PBE0-D3(BJ)//ωB97X-D3(BJ) gives the reaction ZnHCl(g) + e⁻ → ZnH⁺(g) + Cl⁻(g) + e⁻ (remark: not checked against measurements) a reaction threshold energy from thermochemistry at 0 K of 8.97 eV. PBE0-D3(BJ)//ωB97X-D3(BJ) gives the gas-phase electron-impact dissociative ionization MoO2Cl2 + e⁻ → Cl⁺ + MoO2Cl + 2e⁻ (remark: not checked against measurements) a reaction threshold energy from thermochemistry at 0 K of 17.18 eV. ωB97M-V//ωB97X-D3(BJ) gives the loss of Cl⁻ from WCl4(NH2) on gas-phase electron attachment to leave neutral WCl3(NH2) (remark: not checked against measurements) a reaction threshold energy from thermochemistry at 0 K of -0.34 eV. r²SCAN-D4//ωB97X-D3(BJ) predicts that the gas-phase dissociative electron attachment e⁻ + SnMe3(SiCl3) → SnMe2(SiCl3)⁻ + CH3 (remark: not checked against measurements) has a reaction threshold energy from thermochemistry at 0 K of 0.08 eV. ωB97M-V//ωB97X-D3(BJ) predicts that the gas-phase dissociative electron attachment e⁻ + InMe(Me-amd) → InMe + Me-amd⁻ (Me-amd: N,N'-dimethylacetamidinato) (remark: not checked against measurements) has a reaction threshold energy from thermochemistry at 0 K of 0.25 eV. PBE0-D3(BJ)//ωB97X-D3(BJ) gives the gas-phase ion-pair formation e⁻ + Ir(chd) → Ir⁻ + chd⁺ + e⁻ (chd: 1,3-cyclohexadiene) (remark: not checked against measurements) a reaction threshold energy from thermochemistry at 0 K of 8.75 eV. B2GP-PLYP-D3(BJ)//ωB97X-D3(BJ) predicts that the gas-phase dissociative electron attachment e⁻ + GaCl(AsH3) → GaCl⁻ + AsH3 (remark: not checked against measurements) has a reaction threshold energy from thermochemistry at 0 K of 0.00 eV. ωB97M-V//ωB97X-D3(BJ) gives the reaction FeBr2(g) + e⁻ → FeBr⁺(g) + Br(g) + 2e⁻ (remark: not checked against measurements) a reaction threshold energy from thermochemistry at 0 K of 11.83 eV. PBE0-D3(BJ)//ωB97X-D3(BJ) predicts that the gas-phase dissociative ionization e⁻ + TaF4(NHMe) → TaF4 + NHMe⁺ (rearranged) + 2 e⁻ (remark: not checked against measurements) has a reaction threshold energy from thermochemistry at 0 K of 10.01 eV. PBE0-D3(BJ)//ωB97X-D3(BJ) gives the gas-phase ion-pair formation e⁻ + RuEt(CO)2 → RuEt(CO)⁻ + CO⁺ + e⁻ (remark: not checked against measurements; a ground state's spin is unsure) a reaction threshold energy from thermochemistry at 0 K of 15.23 eV. PBE0-D3(BJ)//ωB97X-D3(BJ) predicts that the gas-phase dissociative electron attachment e⁻ + VO(OMe) → VO + OCH3⁻ (remark: not checked against measurements) has a reaction threshold energy from thermochemistry at 0 K of 2.34 eV. r²SCAN-D4//ωB97X-D3(BJ) gives the reaction ZrF(NH2)(g) + e⁻ → Zr(NH2)⁺(g) + F⁻(g) + e⁻ (remark: not checked against measurements; a ground state's spin is unsure) a reaction threshold energy from thermochemistry at 0 K of 9.46 eV. CCSD(T)//ωB97X-D3(BJ) gives the gas-phase dissociative electron attachment e⁻ + IrMeF → IrMe⁻ + F (remark: not checked against measurements; a ground state's spin is unsure) a reaction threshold energy from thermochemistry at 0 K of 2.85 eV. PBE0-D3(BJ)//ωB97X-D3(BJ) gives the loss of Cl⁻ from SiCl2 on gas-phase electron attachment to leave neutral SiCl (remark: not checked against measurements) a reaction threshold energy from thermochemistry at 0 K of 0.88 eV. r²SCAN-D4//ωB97X-D3(BJ) predicts that the gas-phase dissociative ionization e⁻ + SiMe(NH2)2 → SiMe(NH2) + NH2⁺ + 2 e⁻ (remark: not checked against measurements) has a reaction threshold energy from thermochemistry at 0 K of 13.99 eV. CCSD(T)//ωB97X-D3(BJ) gives the gas-phase ion-pair formation e⁻ + AlF3(NHMe2) → AlF3⁻ + HNMe2⁺ + e⁻ (remark: not checked against measurements) a reaction threshold energy from thermochemistry at 0 K of 9.31 eV.